Calculated properties

[PBEsol (partly with r²SCAN force constants) + T-matrix] 4H-SiC, Pt in an interstitial position, 4H structure, charge-neutral (remark: not checked against measurements; from a small supercell, whose images affect the defect strongly): lowest phonon scattering resonance frequency (sharp or broad) from phase-shift analysis = 2.7 THz